Computed values

compound	system	functional	remark	result
the reaction Al(acac)I2* → AlI2* + acac* on Al/Ni-terminated NiAl(110)	acac: acetylacetonate	rev-vdW-DF2	this method missed its lab check; the path may rise further; only an estimate, as no saddle converged; further bonds break past the saddle	activation energy from the adsorbed reactant 0.58 eV; apparent activation barrier, referenced to the gas-phase reactant -0.50 eV
the reaction CH3CH2CH* → CH3CH2C* + H* on Al-terminated RuAl(100)	-	optB88-vdW//rev-vdW-DF2	the same calculation in rev-vdW-DF2 missed its lab check	activation energy from the adsorbed reactant 1.52 eV
the reaction HF* → F* + H* on Si/Ti-terminated C54-TiSi2(131) (axes a < b < c)	-	r2SCAN+rVV10//rev-vdW-DF2	the same calculation in rev-vdW-DF2 missed its lab check	activation energy from the adsorbed reactant 0.01 eV; apparent activation barrier, referenced to the gas-phase reactant -0.90 eV
Ta(NH)Cl* isomerization to Ta(HCl)N* on ε-TaN(10-11) (N termination)	-	RPBE//rev-vdW-DF2	only an estimate, as no saddle converged	activation energy from the adsorbed reactant 2.79 eV
process *cyclo-C5H5 → *CHCHCHCHCH on the Rh(111) facet	-	optB88-vdW//rev-vdW-DF2	the same calculation in rev-vdW-DF2 missed its lab check	activation energy from the adsorbed reactant 1.20 eV
reaction RuCp2* → Ru(Cp)* + (Cp)* on Ru(0001) precovered with 3.8 NH per nm²	1.59 nm² cell	RPBE//rev-vdW-DF2	the saddle is mainly another motion than the bond's breaking; the reactant is unbound in this method, so this means little	activation energy from the adsorbed reactant 2.47 eV
SiH2SiH2* → 2 SiH2* on Ni/Si-terminated NiSi(111)	-	RPBE//rev-vdW-DF2	-	activation energy from the adsorbed reactant 0.20 eV
the reaction AlClI3* → AlI3* + Cl* on Al/Rh-terminated RhAl(110)	-	rev-vdW-DF2	this method missed its lab check; only an estimate, as no saddle converged; further bonds break past the saddle	activation energy from the adsorbed reactant 0.48 eV
the reaction Ta((CH3)3CN)(N(CH3)2)* → Ta((CH3)3CN)* + N(CH3)2* on Si-terminated TaSi2(10-12)	-	RPBE//rev-vdW-DF2	the barrier may be too low, as DFT didn't follow the whole path	activation energy from the adsorbed reactant 1.26 eV
AlH2I(ads) → AlHI(ads) + H(ads) on CoAl(110) with mixed Al/Co termination	-	rev-vdW-DF2	this method missed its lab check	activation energy from the adsorbed reactant 0.00 eV; apparent activation barrier, referenced to the gas-phase reactant -3.62 eV
bond-breaking step SiH4* → SiH3* + H* on oxygen-precovered molybdenum (110), 8.0 O nm⁻²	1.12 nm² cell	optB88-vdW//rev-vdW-DF2	the same calculation in rev-vdW-DF2 missed its lab check on clean surfaces' barriers; the layer rearranges into a higher form than its reference, and a lower one may exist; an adsorbed state may be short-lived; it may split as it lands; the top lies below the separated reactants or products	activation energy from the adsorbed reactant 0.02 eV
splitting of chemisorbed WCl5 into adsorbed WCl4 and a chlorine adatom on Si-terminated WSi2(112) with the tetragonal structure	-	r2SCAN+rVV10//rev-vdW-DF2	the same calculation in rev-vdW-DF2 missed its lab check; a reactant or product has no intact minimum; further bonds break past the saddle	activation energy from the adsorbed reactant 0.07 eV; apparent activation barrier, referenced to the gas-phase reactant -3.12 eV
reaction IrH(PF3)2* → IrH(PF3)* + PF3* on Si-terminated IrSi(011) (axes b < a < c)	-	rev-vdW-DF2	this method missed its lab check	activation energy from the adsorbed reactant 1.28 eV
the reaction SiSiSi* → Si2* + Si* on Ir(211)	-	r2SCAN+rVV10//rev-vdW-DF2	the same calculation in rev-vdW-DF2 missed its lab check; an adsorbate's atoms are at most weakly bonded to each other; the barrier may be too low, as DFT didn't follow the whole path	activation energy from the adsorbed reactant 0.66 eV
cyclo[CH2CH2CH2CH2CH2]* + * → cyclo[CH2CH2CH2CH2CH]* + H* over Co(0001)	-	rev-vdW-DF2	this method missed its lab check	activation energy from the adsorbed reactant 0.83 eV; apparent activation barrier, referenced to the gas-phase reactant 0.32 eV
reaction Mo(cyclo[CCHCHCHCHCH])(C6H6)* → Mo(C6H6)* + cyclo[CCHCHCHCHCH]* on Si-terminated hexagonal MoSi2(10-11)	-	optB88-vdW//rev-vdW-DF2	the same calculation in rev-vdW-DF2 missed its lab check	activation energy from the adsorbed reactant 0.03 eV
dissociation of adsorbed Al(N(CH3)2) into adsorbed Al and adsorbed N(CH3)2 on the Al-terminated Al3Ti(110) surface	-	optB88-vdW//rev-vdW-DF2	the same calculation in rev-vdW-DF2 missed its lab check	activation energy from the adsorbed reactant 0.63 eV
CH3I* → CH3* + I* on the Mo/N-terminated β-Mo2N(001) surface	-	r2SCAN+rVV10//rev-vdW-DF2	the same calculation in rev-vdW-DF2 missed its lab check; may include the slab's own magnetism	activation energy from the adsorbed reactant 0.07 eV; apparent activation barrier, referenced to the gas-phase reactant -1.15 eV
the reaction HMe-amd* → Me-amd* + H* on Si-terminated MnP-type RhSi(011) (axes b < a < c)	HMe-amd: N,N'-dimethylacetamidine, Me-amd: N,N'-dimethylacetamidinate	optB88-vdW//rev-vdW-DF2	the same calculation in rev-vdW-DF2 missed its lab check	activation energy from the adsorbed reactant 0.75 eV; apparent activation barrier, referenced to the gas-phase reactant -1.38 eV
SiN* → N* + Si* on the Si-terminated (111) surface of NiSi2	-	RPBE//rev-vdW-DF2	the surface itself rearranges	activation energy from the adsorbed reactant 1.03 eV
reaction CCC* → C2* + C* on Si-terminated TiSi(210) (axes b < c < a)	-	r2SCAN+rVV10//rev-vdW-DF2	the same calculation in rev-vdW-DF2 missed its lab check; the surface itself rearranges	activation energy from the adsorbed reactant 2.12 eV
*SiH3N(C(CH3)(NCH3))(CH3) → *Me-amd + *SiH3 on CoSi(100) (Co/Si-term.)	Me-amd: N,N'-dimethylacetamidinate	RPBE//rev-vdW-DF2	it probably has a faster way to split; only an estimate, as no saddle converged	activation energy from the adsorbed reactant 0.17 eV; apparent activation barrier, referenced to the gas-phase reactant -0.86 eV
CHNH(ads) → HCN(ads) + H(ads) on CoSi2(110) with mixed Co/Si termination	-	optB88-vdW//rev-vdW-DF2	the same calculation in rev-vdW-DF2 missed its lab check	activation energy from the adsorbed reactant 1.38 eV
reaction Mo(N(CH3)2)* → Mo(CH3NCH2)* + H* on Si-terminated Mo3Si(110)	-	RPBE//rev-vdW-DF2	the barrier may be too low, as DFT didn't follow the whole path	activation energy from the adsorbed reactant 0.63 eV
*SiIN(CH3)2 → *N(CH3)2 + *SiI on the Si-terminated (10-12) facet of NbSi2	-	RPBE//rev-vdW-DF2	-	activation energy from the adsorbed reactant 0.32 eV